First-principles data

adsorbate-free In₀.₅Ga₀.₅As(110), etch step *In + *AsH2 + HF(g) → *In-F + AsH3(g) (HF turning AsH2 into AsH3, with its F going to In; once the site has reacted with 2 HF), cell area 1.46 nm² / r2SCAN+rVV10 (remark: the alloy is an ordered stand-in; the saddle covers only a later part of the step) / ΔZPE‡ (relative to the adsorbed state) -0.09 eV / vibrational zero-point correction to the saddle-point energy relative to the infinitely separated reactants -0.05 eV
LaF₃ (0001) surface, ligand transfer F* + AlCl(CH3)2 → CH3* + AlFCl(CH3), which hands CH3 to a top La atom (originally bonded to 9 F; already with 2 CH3 in place of as many F), 1.33 nm² supercell / r2SCAN+rVV10 / zero-point energy correction to the activation barrier, relative to the adsorbed state -0.01 eV / change in zero-point energy from the separated reactants to the transition state 0.04 eV / zero-point correction to the adsorption energy before reaction 0.05 eV